DFT results

TlSrInF6 (Imma); r2SCAN shifted to the HSE06 gap; n(0): 1.57; ε∞: 2.45; 589 nm refractive index: 1.58; birefringence in the long-wavelength limit: 0.023; double refraction for 589 nm light: 0.024; Abbe number Vd: 46
stannite Ag2CdGeSe4 (I-42m); r2SCAN+rVV10 shifted to the HSE06 gap; n(0): 2.84; ε∞: 8.05; 589 nm refractive index: 3.05; birefringence in the long-wavelength limit: 0.067; double refraction for 589 nm light: 0.222; direct optical absorption onset E_onset at 1 μm⁻¹: 0.89 eV
Ca2NpVO6 (P21/c); r2SCAN shifted to the HSE06 gap; n(0): 2.42; ε∞: 5.87; 589 nm refractive index: 3.08; birefringence in the long-wavelength limit: 0.042; double refraction for 589 nm light: 0.127; direct optical absorption onset E_onset at 1 μm⁻¹: 2.15 eV
GaC3H7S2 (P-1); r2SCAN+rVV10 shifted to the HSE06 gap; n(0): 1.86; ε∞: 3.46; 589 nm refractive index: 1.90; birefringence in the long-wavelength limit: 0.107; double refraction for 589 nm light: 0.114; Abbe number Vd: 34
MgAl4VO8 (R3m); r2SCAN+U shifted to the HSE06 gap; n(0): 1.76; ε∞: 3.09; 589 nm refractive index: 1.78; birefringence in the long-wavelength limit: 0.025; double refraction for 589 nm light: 0.029; direct optical absorption onset E_onset at 1 μm⁻¹: 4.90 eV
PbVI4 (C2/m); r2SCAN+U+rVV10 shifted to the HSE06 gap; n(0): 2.32; ε∞: 5.40; 589 nm refractive index: 2.47; birefringence in the long-wavelength limit: 0.150; double refraction for 589 nm light: 0.188; Abbe number Vd: 12
Rb2OSeCl4 (Cmcm); r2SCAN+rVV10 shifted to the HSE06 gap; n(0): 1.87; ε∞: 3.51; 589 nm refractive index: 1.95; birefringence in the long-wavelength limit: 0.288; double refraction for 589 nm light: 0.358; Abbe number Vd: 15
Ag2MgSiSe4 (I-42m); r2SCAN+rVV10 shifted to the HSE06 gap; n(0): 2.47; ε∞: 6.10; 589 nm refractive index: 2.70; birefringence in the long-wavelength limit: 0.107; double refraction for 589 nm light: 0.121; direct optical absorption onset E_onset at 1 μm⁻¹: 1.90 eV